Computed values

[PBE+D3(BJ)] rhombohedral ordered K0.5Na0.5F [R-3m]: lowest ω_opt(Γ) (< 0 if imaginary) = 139.9 cm-1
[GGA-PBEsol] trigonal ordered Sc0.5Ga0.5N [P3m1]: lowest ω_opt(Γ) (< 0 if imaginary) = 145.9 cm-1
[r²SCAN] tetragonal Si3C [P-4m2]: lowest ω_opt(Γ) (< 0 if imaginary) = 205.1 cm-1
[SevenNet-0+D3(BJ) (machine-learned potential)] Al4As3Sb [Cm]: lowest ω_opt(Γ) (< 0 if imaginary) = 65.39 cm-1
[optB88-vdW] CdI2-type platinum diselenide, -3% (0001) biaxial strain, out-of-plane dimension fixed (remark: doubtful: it relaxed to a cell whose proportions differ from the given one's by over 8%): lowest ω_opt(Γ) (< 0 if imaginary) = 168.2 cm-1
[MACE-MPA-0 (machine-learned potential)] rhombohedral ScInO3 [R-3]: lowest ω_opt(Γ) (< 0 if imaginary) = 116.2 cm-1
[GFN1-xTB (tight binding)] orthorhombic ordered Zr0.25Ti0.75S2 [C222]: lowest ω_opt(Γ) (< 0 if imaginary) = -39.05 cm-1
[PBE+D3] trigonal Mg3P2 (magnesium phosphide) [P-3m1]: lowest ω_opt(Γ) (< 0 if imaginary) = 158.5 cm-1
[PET-OMat-S (machine-learned potential)] tetragonal MgLuIn3Tl3 [P-4m2]: lowest ω_opt(Γ) (< 0 if imaginary) = 36.15 cm-1
[GGA-PBEsol] NaAgCl2 [P4/mmm]: lowest ω_opt(Γ) (< 0 if imaginary) = 52.32 cm-1, ⟨ε∞⟩ = 3.999, static refractive index n(0) averaged over directions = 2.000, optical birefringence (extraordinary minus ordinary) = 0.007
[GGA-PBE] cubic BaCaLuAsO6 [F-43m]: lowest ω_opt(Γ) (< 0 if imaginary) = -123.8 cm-1
[PET-OMAD-S (machine-learned potential)] tetragonal perovskite BTO: lowest ω_opt(Γ) (< 0 if imaginary) = -117.2 cm-1
[LDA] D022 titanium trialuminide: lowest ω_opt(Γ) (< 0 if imaginary) = 203.2 cm-1
[r²SCAN] ZrO2 [Pca21]: lowest ω_opt(Γ) (< 0 if imaginary) = 121.4 cm-1, ⟨ε∞⟩ = 5.040, static refractive index n(0) averaged over directions = 2.245 [lab value: ZrO2 (phase not stated): electronic permittivity 4.8 (from refractive index squared), refractive index 2.2 (average index)]
[WC] tetragonal ordered Ga0.5Al0.5Sb [P-4m2]: lowest ω_opt(Γ) (< 0 if imaginary) = 55.51 cm-1
[MACE-MPA-0 (machine-learned potential)] trigonal Ta2Si3C5 [P3m1]: lowest ω_opt(Γ) (< 0 if imaginary) = 27.30 cm-1
[SevenNet-0 (machine-learned potential)] tetragonal Sr2ZrRuO6 [I4/m]: lowest ω_opt(Γ) (< 0 if imaginary) = -65.01 cm-1
[SevenNet-l3i5 (machine-learned potential)] orthorhombic Pb2ZrGeO6 [Amm2]: lowest ω_opt(Γ) (< 0 if imaginary) = 48.20 cm-1
[PET-MAD-S 1.6 (machine-learned potential)] trigonal W2Mo [P-3m1], +3% (0001) biaxial strain, out-of-plane dimension fixed: lowest ω_opt(Γ) (< 0 if imaginary) = 147.5 cm-1
[PET-OMat-S (machine-learned potential)] orthorhombic HfWO5 [Amm2]: lowest ω_opt(Γ) (< 0 if imaginary) = -26.00 cm-1
[GGA-PBE] cubic TiSiO4 (titanium orthosilicate) [F-43m]: lowest ω_opt(Γ) (< 0 if imaginary) = 22.93 cm-1, ⟨ε∞⟩ = 2.600, static refractive index n(0) averaged over directions = 1.612, optical birefringence (extraordinary minus ordinary) = 0.000
[rev-vdW-DF2] AlBNSb [P3m1]: lowest ω_opt(Γ) (< 0 if imaginary) = -48.88 cm-1
[MEAM (force field)] L10 FePd [P4/mmm], at 5 GPa: lowest ω_opt(Γ) (< 0 if imaginary) = 138.0 cm-1
[SevenNet-0+D3(BJ) (machine-learned potential)] 3R-gallium selenide, +2% (0001) biaxial strain, out-of-plane dimension fixed: lowest ω_opt(Γ) (< 0 if imaginary) = 42.70 cm-1
[GGA-PBE] rhombohedral InAlO3 [R3c]: lowest ω_opt(Γ) (< 0 if imaginary) = 140.6 cm-1, ⟨ε∞⟩ = 4.227
[GGA-PBEsol] δ-tungsten mononitride [P-6m2]: lowest ω_opt(Γ) (< 0 if imaginary) = 473.0 cm-1
[GGA-PBEsol] orthorhombic stannous fluoride: lowest ω_opt(Γ) (< 0 if imaginary) = 44.14 cm-1, ⟨ε∞⟩ = 3.715, static refractive index n(0) averaged over directions = 1.927
[r²SCAN] monoclinic InGaAlAs3 [Cm]: lowest ω_opt(Γ) (< 0 if imaginary) = 66.72 cm-1
[r²SCAN] FeBr2, sheet, +1% biaxial strain in its plane: lowest ω_opt(Γ) (< 0 if imaginary) = -39.55 cm-1
[MACE-MPA-0 (machine-learned potential)] tetragonal Li4WO4 [I4/mmm]: lowest ω_opt(Γ) (< 0 if imaginary) = -32.95 cm-1
[MACE-MPA-0+D3(BJ) (machine-learned potential)] monoclinic ordered Hg0.375Zn0.625O [Pm]: lowest ω_opt(Γ) (< 0 if imaginary) = 16.83 cm-1
[r²SCAN] trigonal ordered Ga0.75Al0.25N [P3m1], +2% (0001) biaxial strain: lowest ω_opt(Γ) (< 0 if imaginary) = 113.0 cm-1